Computed values

compound & system & theory & shortest adsorbate–surface Hf–Ru distance (Hf of the adsorbate, Ru of the surface) [Å] & shortest hafnium–nitrogen distance, from the molecule to an inhibitor [Å] & height of the precursor Hf atom above the topmost heavy atom of the undisturbed layer [Å] & net Bader charge of the adsorbed molecule [e] \\
\hline
bare (0001) face of ruthenium & HfCl4 adsorbed on a full inhibitor layer of pentanenitrile (bound by BuCN → C5H8N* + ½ H2; 2.5 per nm²), less one molecule per cell,, 1.57 nm² supercell & r2SCAN+rVV10 & 2.78 & 2.03 & -0.5 & -0.21 \\